Within r2SCAN, Sc3Ni2In3 [P-62m, hexagonal] is found to have a transport spin polarization (negative if minority spins dominate) of 0.00 %, a minimum plasma frequency over all directions of 2.89 eV, a largest principal plasma frequency of 5.52 eV, an electron mean free path–resistivity product λρ_0 of 15.4 10⁻¹⁶ Ω m², a resistivity × electron MFP, best axis of 8.0 10⁻¹⁶ Ω m² and a ρλ along the worst axis of 28.2 10⁻¹⁶ Ω m². Pd5SnGe2 [I4/mcm] was studied in r2SCAN, where its transport spin polarization (negative if minority spins dominate) equals 0.00 %, its minimum plasma frequency over all directions equals 3.72 eV, its largest principal plasma frequency equals 4.88 eV, its electron mean free path–resistivity product λρ_0 equals 18.6 10⁻¹⁶ Ω m², its resistivity × electron MFP, best axis equals 13.7 10⁻¹⁶ Ω m² and its ρλ along the worst axis equals 22.8 10⁻¹⁶ Ω m². Within r2SCAN, TiWC2 [P6_3/mmc, hexagonal] is found to have a transport spin polarization (negative if minority spins dominate) of 0.00 %, a minimum plasma frequency over all directions of 1.58 eV, a largest principal plasma frequency of 2.03 eV, an electron mean free path–resistivity product λρ_0 of 58.4 10⁻¹⁶ Ω m², a resistivity × electron MFP, best axis of 51.7 10⁻¹⁶ Ω m² and a ρλ along the worst axis of 78.7 10⁻¹⁶ Ω m². KIn2As2 [R-3m] was studied in r2SCAN, where its transport spin polarization (negative if minority spins dominate) equals 0.00 %, its minimum plasma frequency over all directions equals 1.08 eV, its largest principal plasma frequency equals 2.40 eV, its electron mean free path–resistivity product λρ_0 equals 52.2 10⁻¹⁶ Ω m², its resistivity × electron MFP, best axis equals 38.9 10⁻¹⁶ Ω m² and its ρλ along the worst axis equals 165.8 10⁻¹⁶ Ω m². Within r2SCAN+rVV10, In3S4 [Fd-3m, cubic] is found to have a transport spin polarization (negative if minority spins dominate) of 0.00 %, a root-mean-square band velocity at E_F of 6.24 10⁵ m/s, a minimum plasma frequency over all directions of 3.64 eV, an electron mean free path–resistivity product λρ_0 of 23.4 10⁻¹⁶ Ω m², a resistivity × electron MFP, best axis of 23.4 10⁻¹⁶ Ω m² and a ρλ along the worst axis of 23.4 10⁻¹⁶ Ω m². Er7Ga2Si6 [Immm, orthorhombic] was studied in r2SCAN+rVV10, where its transport spin polarization (negative if minority spins dominate) equals 0.00 %, its root-mean-square band velocity at E_F equals 4.07 10⁵ m/s, its minimum plasma frequency over all directions equals 1.70 eV, its electron mean free path–resistivity product λρ_0 equals 21.0 10⁻¹⁶ Ω m², its resistivity × electron MFP, best axis equals 9.4 10⁻¹⁶ Ω m² and its ρλ along the worst axis equals 68.9 10⁻¹⁶ Ω m². Ni3Sn [Fm-3m, cubic] was studied in r2SCAN, where its transport spin polarization (negative if minority spins dominate) equals 0.00 %, its minimum plasma frequency over all directions equals 5.99 eV, its largest principal plasma frequency equals 5.99 eV, its electron mean free path–resistivity product λρ_0 equals 7.1 10⁻¹⁶ Ω m², its resistivity × electron MFP, best axis equals 7.1 10⁻¹⁶ Ω m² and its ρλ along the worst axis equals 7.1 10⁻¹⁶ Ω m². CsLaNi4P4 [P4/nmm, tetragonal] was studied in r2SCAN, where its transport spin polarization (negative if minority spins dominate) equals 0.00 %, its minimum plasma frequency over all directions equals 0.24 eV, its largest principal plasma frequency equals 4.93 eV, its electron mean free path–resistivity product λρ_0 equals 14.7 10⁻¹⁶ Ω m², its resistivity × electron MFP, best axis equals 9.8 10⁻¹⁶ Ω m² and its root-mean-square band velocity at E_F equals 4.36 10⁵ m/s. Within r2SCAN, YRhPdSb [P4/nmm] is found to have a transport spin polarization (negative if minority spins dominate) of -2 %, a minimum plasma frequency over all directions of 2.74 eV, a largest principal plasma frequency of 3.49 eV, an electron mean free path–resistivity product λρ_0 of 21.5 10⁻¹⁶ Ω m², a resistivity × electron MFP, best axis of 16.6 10⁻¹⁶ Ω m² and a ρλ along the worst axis of 25.2 10⁻¹⁶ Ω m². Within r2SCAN+rVV10, Cu2HgZn2 [I4/mmm] is found to have a transport spin polarization (negative if minority spins dominate) of 0.00 %, a root-mean-square band velocity at E_F of 13.43 10⁵ m/s, a minimum plasma frequency over all directions of 8.47 eV, an electron mean free path–resistivity product λρ_0 of 9.3 10⁻¹⁶ Ω m², a resistivity × electron MFP, best axis of 9.2 10⁻¹⁶ Ω m² and a ρλ along the worst axis of 9.5 10⁻¹⁶ Ω m². Sn5As6 [R-3m] was studied in r2SCAN, where its transport spin polarization (negative if minority spins dominate) equals 0.00 %, its minimum plasma frequency over all directions equals 4.00 eV, its largest principal plasma frequency equals 5.25 eV, its electron mean free path–resistivity product λρ_0 equals 17.3 10⁻¹⁶ Ω m², its resistivity × electron MFP, best axis equals 15.1 10⁻¹⁶ Ω m² and its ρλ along the worst axis equals 24.3 10⁻¹⁶ Ω m². WN [Pm-3m] was studied in r2SCAN, where its transport spin polarization (negative if minority spins dominate) equals 0.00 %, its minimum plasma frequency over all directions equals 5.46 eV, its largest principal plasma frequency equals 5.46 eV, its electron mean free path–resistivity product λρ_0 equals 12.0 10⁻¹⁶ Ω m², its resistivity × electron MFP, best axis equals 12.0 10⁻¹⁶ Ω m² and its ρλ along the worst axis equals 12.0 10⁻¹⁶ Ω m².